{"formula": "BaCaNb2O6", "sg": "Amm2, orthorhombic", "xc": "revPBE", "volume [Å³/atom]": 13.8}
{"formula": "Gd2TiN3", "sg": "Immm, orthorhombic", "case": "biaxially strained by -2% in the (100) plane", "xc": "SevenNet-0 (machine-learned potential)", "energy relative to the unstrained cell [meV/atom]": 11.00, "mean in-plane stress, positive in tension [GPa]": -6.734}
{"formula": "TaVS5", "sg": "Pm, monoclinic", "xc": "DFT (PBEsol)", "shortest distance from S to its first shell of neighbours [Å]": 2.200, "longest distance from S to its first shell of neighbours [Å]": 2.380}
{"formula": "Li2MgSi2O6", "sg": "R-3, rhombohedral", "xc": "DFT (PBE)", "volume [Å³/atom]": 10.6}